At the r2SCAN+rVV10 level, the ligand transfer Cl* + H(Me2amd) → Me2amd* + HCl (Me2amd = N,N'-dimethylacetamidinate), which hands Me2amd to a top Cu atom (originally bonded to 3 Cl) on CuCl(110) facet (1.60 nm² cell) (remark: the product has a lower form; the whole slab distorted, so it may not be the real surface) shows a length of the newly formed N-Cu bond in the product of 1.98 Å.
According to r2SCAN+rVV10, RuO4 adsorbed on a full inhibitor layer of butyltrihydroxysilane (bound by Si(nBu)(OH)3 + H* → SiC4H11O2* + H2O; 2.8 per nm²) on amorphous SiO$_{2}$ with 4.1 OH/nm² (1.45 nm² cell) (remark: not checked against measurements; one patch of a glass that a learned potential made; the slab has a lower form) has an E$_{ads}$ of the molecule (negative = bound) of -0.47 eV.
At the PBEsol level, perovskite-type SrTiO$_{3}$ in which calcium replaces 4 of the strontium atoms in 8 formula units (one quasi-random cell, stress-free, space group Pmm2, pseudocubic axes a ≤ b ≤ c) (remark: the same calculation in PBEsol on the r2SCAN+rVV10 structure missed its lab check) shows an optical dielectric constant ε$_{opt}$ (E ∥ a) of 6.03, an ε$_{∞}$ along b of 6.01 and an ε$_{∞}$ along c of 5.45.
At the RPBE//rev-vdW-DF2 level, CH$_{3}$C(CH$_{3}$)O/C49-TiSi$_{2}$(021) (Si-terminated, a < c < b) (remark: the same calculation in rev-vdW-DF2 missed its lab check; the surface itself rearranges) shows an energy of adsorption (negative = exothermic) of -0.41 eV and an E$_{f}$ [CH$_{4}$(g)/H$_{2}$O(g)/H$_{2}$(g) reference] of 2.77 eV.
According to rev-vdW-DF2, one Ga dopant at a first-layer Cu lattice site of the Cu(100) slab has a vertical position of Ga above the clean surface's outermost atoms of 0.19 Å, a Ga displacement from the ideal lattice site of 0.19 Å, a d$_{min}$(Ga–Cu) of 2.56 Å, an AIM atomic charge q_Ga of 0.20 e and a maximum host-atom displacement of 0.02 Å.
According to HSE06, oxygen vacancy near the a-HfO$_{2}$/a-SiO$_{2}$ interface (3.1 Å into the amorphous SiO2 from interface 1, at a site bonded to 2 Si) (remark: one site in one model; this method missed its lab check) has an isotropic part of the 29Si hyperfine tensor at the atom with the largest spin, charge state +1 of -1156.3 MHz.
At the r2SCAN-D4//ωB97X-D3(BJ) level, the gas-phase dissociative ionization e⁻ + TaMeCl2 → TaMeCl + Cl⁺ + 2 e⁻ (remark: not checked against measurements; a ground state's spin is unsure) shows an E$_{th}$ (thermochemical, 0 K) of 18.21 eV.
At the r2SCAN+rVV10 level, a t-HfO$_{2}$ (110) slab in vacuum (P42/nmc, 6 cation layers) (indexed on a 3.6 × 3.6 × 5.2 Å cell, with 2 NH3 taken up on each face per 26 Å² cell) (remark: not checked against measurements; the film left that phase as it relaxed, and what it became depends on the search; the phase may yet survive in DFT) shows a slab energy in excess of the bulk crystal and free NH$_{3}$ at 0 K, divided by the total area of both surfaces of 0.377 J m⁻² and a relative energy ΔE taking the bulk m-phase (P21/c) and isolated NH$_{3}$ at 0 K as zero of 229.8 meV per cation.
At the CCSD(T)//ωB97X-D3(BJ) level, gaseous SiH2MeCl (name: chloro(methyl)silane) (remark: not checked against measurements; the ion is at best metastable) shows a vertical detachment energy of the anion of 1.68 eV.
At the HSE06 on r2SCAN geometries level, a Ga atom (neighbours O at 1.82, 1.84, 1.87 and 1.89 Å; nearest metal Ga at 3.14 Å; 4.43 Å from the defect) at an O vacancy (charge +1; the missing O was bonded to 1 In, 1 Ga and 1 Zn; nearest metals Ga at 1.6 Å, Zn at 2.4 Å, In at 3.3 Å, Zn at 3.3 Å and Zn at 3.4 Å) in amorphous InGaZnO4 of low density (5.24 g/cm³) (remark: a learned potential made the glass; this form is never the stable one in HSE06) shows a s-orbital spin population in the atom's PAW sphere of 0.004 electrons, a p-projected spin density integrated over the atomic PAW sphere of 0.004 electrons and a l = 2 spin population in the atom's PAW augmentation sphere of 0.001 electrons.
At the RPBE//rev-vdW-DF2 level, the decomposition SiH$_{3}$F* → SiH$_{2}$F* + H* over Si-terminated PtSi(011), indexed with b < a < c (remark: not checked against measurements) shows a ΔE$_{rxn}$ (species adsorbed separately) of -1.29 eV.
At the rev-vdW-DF2//r2SCAN+rVV10 level, the reaction 1/2 Cl2(g) → Cl(surface) on initially bare Ge(100), with buckled dimers (p(2×2)), after adsorbing 12.5 Cl per nm² (1.28 nm² cell) (remark: r2SCAN+rVV10 missed its lab check on metals; a rebuilt layer, which a real surface needn't reach) shows a cumulative average reaction energy up to this coverage, starting from zero of -1.61 eV and an average reaction energy from 9.4 per nm² to this coverage of -1.39 eV.
At the CCSD(T)//ωB97X-D3(BJ) level, the gas-phase electron–Zr(O)H$_{2}$ collision process yielding the Zr(O)H⁺ fragment ion, a neutral H atom and 2 free electrons (remark: not checked against measurements; some of this molecule's thresholds have a large triples correction) shows an E$_{th}$ (thermochemical, 0 K) of 9.95 eV.
At the RPBE level, a substitutional Co atom in fcc iridium (space group Fm$\bar{3}$m, #225) (remark: the same calculation in PBEsol missed its lab check) shows a V$_{rel}$ of -2.7 Å^3, a rate of change of formation energy with (111) in-plane biaxial tensile strain of 85 meV/% and a strain coefficient of the formation energy for uniaxial stress along [100], tension positive of 25 meV/%.
According to a mean-field microkinetic model on r2SCAN+rVV10//rev-vdW-DF2 (worse than guessing on published processes), thermal ALD of RuAl on Al-terminated RuAl(100) from Ru(acac)2(CO)2, then Al(CH3)2Cl, then H2 (doses: 10 Pa for 2 s then 100 Pa for 10 s then 100 Pa for 10 s, with 5 s purges, acac: acetylacetonate) (remark: this model missed its lab check; the model has no sink for the precursor's carbon, so any that stays limits growth; saturation is unsure, as dense layers rebuild the surface; no growth of RuAl, with solid Al2O3 favoured; that may be false, as this functional puts deposition too far uphill; the co-reactant alone keeps depositing its own metal; not yet steady) has a net per-cycle Al growth at 300 °C of 0.28 atoms/nm² and a net per-cycle Ru growth at 300 °C of 0.00 atoms/nm².
According to transition-state theory on optB88-vdW//r2SCAN+rVV10, bis(ethylcyclopentadienyl)ruthenium adsorbed on a full inhibitor layer of butylphosphonic acid (bound by BuPO3H2 → PC4H10O3* + ½ H2; 5.4 per nm²), less one molecule per cell, on bare W(110) (1.48 nm² cell, gas at 10 Pa) (remark: not checked against measurements; the reference layer relaxed to a lower form; with estimated vibrations) has a base-10 logarithm of the equilibrium fractional coverage of the intact adsorbate at 250 °C, without reactions of -7.9.
According to HSE06 on r2SCAN geometries, indium phosphide (space group F$\bar{4}$3m, #216) (under a constant hydrostatic pressure of 4 GPa, in tension along [111], other stresses relaxed, stress and strain counted from the hydrostatic state) (remark: past the first instability in r2SCAN; on a coarse k-mesh that may miss the band edges) has a bandgap at the r2SCAN peak stress of 0.00 eV.
At the r2SCAN on PBEsol geometries level, amorphous HfSi2 (melt-quenched) (remark: a learned potential made the glass) shows a DOS at the Fermi level of 0.37 states/(eV atom) and an energy above the Cmcm crystal of 0.303 eV/atom.
At the r2SCAN level, an O atom (bonded to 2 Ga and 1 Zn; to 1 In and 2 Ga without the defect; 2.98 Å from the defect) at an O vacancy holding one H (charge -1; as H on metal; the missing O was bonded to 1 In, 1 Ga and 2 Zn; nearest metals Zn at 1.9 Å, Ga at 1.9 Å, Zn at 2.4 Å, In at 3.2 Å and Ga at 3.4 Å) in amorphous phase of In-Ga-Zn-O with 3:1:2 cation stoichiometry (remark: such values missed their lab check; a learned potential made the glass; it may ionize in a larger cell; metals trap two of the electrons, and in HSE06 such forms are almost never as stable as charge +1) shows an oxygen-17 quadrupolar coupling C_Q of 5.21 MHz and an electric field gradient asymmetry parameter of 0.30.
According to harmonic transition-state theory on rev-vdW-DF2, the reaction Ru(C6H6)(chd)* → Ru(cyclo[CH2CHCHCHCHCH])(C6H6)* + H* on Ru(0001) precovered with 1.3 chd per nm² (1.59 nm² cell, chd: 1,3-cyclohexadiene) (remark: this method missed its lab check on clean surfaces' barriers; the search may have missed a lower arrangement of the layer; any barrier to entering the layer is left out; may be too fast, as any rise to the separated fragments isn't counted) has a log10 of the reactive sticking coefficient at 300 °C, neglecting site blocking by the layer of -1.5.
At the ωB97M-V//ωB97X-D3(BJ) level, the gas-phase dissociative ionization e⁻ + Hf(OiPr) → Hf⁺ + OiPr + 2 e⁻ (remark: not checked against measurements; spin-contaminated; an atom's spin-orbit lowering may be too small) shows an E$_{th}$ (thermochemical, 0 K) of 11.71 eV.
At the ωB97M-V//PBE0-D3(BJ) level, the gas-phase reaction ScCl2(OiPr) → ScCl2 + OiPr (remark: not checked against measurements; unsure, as CCSD(T) disagrees) shows a reaction enthalpy for bond cleavage at 298 K of 485.6 kJ mol⁻¹, a reaction free energy at 298 K and 1 bar of 438 kJ mol⁻¹, a reaction free energy at 500 K and 1 bar of 403 kJ mol⁻¹ and a reaction free energy at 700 K and 1 bar of 368 kJ mol⁻¹.
According to r2SCAN on r2SCAN+rVV10 geometries, a surface O atom (bonded to 3 Y; 0.3 Å below the surface's top heavy atom) of fluorinated (111) surface of cubic bixbyite Y$_{2}$O$_{3}$ with 9.3 F atoms per nm² (remark: one of several forms of this termination) has a Bader charge on O in the ground state of -1.42 e and an O Bader charge (core-hole state, incl. hole charge) of -0.83 e.
At the PBEsol level, the band of the symmetric N-H stretch of NH2 bonded to Si (2 modes per cell) on amorphous Si$_{2}$N$_{2}$O slab bearing 1.7 NH$_{2}$, 3.4 OH and 3.4 NH per square nanometer of surface (1.2 nm² cell) (remark: not checked against measurements; one small patch, and a learned potential made the glass; rough, from few k-points) shows an integrated IR absorption intensity per cell, summed over both in-plane polarisations of 140 km/mol.